{"formula": "tetragonal ordered Ga0.5Al0.5Sb", "sg": "I-42d", "xc": "HSE06+D3", "theoretical band gap [eV]": 1.5}
{"formula": "CrSi35C36", "sg": "P3m1", "xc": "HSE06 hybrid DFT", "theoretical band gap [eV]": 2.5}
{"formula": "triclinic Pb15Zr16TiO48", "sg": "P1", "xc": "r2SCAN meta-GGA", "theoretical band gap [eV]": 0.7}
{"formula": "rhombohedral Pd3AuBi8", "sg": "R-3", "xc": "r2SCAN meta-GGA", "theoretical band gap [eV]": 0.0}
{"formula": "cubic In2V2O7", "sg": "Fd-3m", "xc": "r2SCAN meta-GGA", "theoretical band gap [eV]": 0.0}
{"formula": "Ag2CuAsSe4", "sg": "I-42m", "xc": "HSE06 hybrid DFT", "theoretical band gap [eV]": 0.1}
{"formula": "rhombohedral La3SnO6", "sg": "R-3", "xc": "r2SCAN meta-GGA", "theoretical band gap [eV]": 2.6}
{"formula": "SrInF5", "sg": "C2/c", "xc": "HSE06 hybrid DFT", "theoretical band gap [eV]": 6.9}
{"formula": "monoclinic Bi7VSb24Se48", "sg": "Cm", "xc": "HSE06 hybrid DFT", "theoretical band gap [eV]": 0.9}
{"formula": "rhombohedral Pb4SnSe5", "sg": "R-3m", "xc": "HSE06 with spin-orbit coupling", "theoretical band gap [eV]": 0.0}
{"formula": "Ba8ZrW16O51(TeO3)7", "sg": "Cm", "xc": "r2SCAN meta-GGA", "theoretical band gap [eV]": 3.2}
{"formula": "Bi2MoO6", "sg": "Pca21", "xc": "HSE06 hybrid DFT", "theoretical band gap [eV]": 3.2, "expt.": "band gap = 2.7 eV (direct, approximate)"}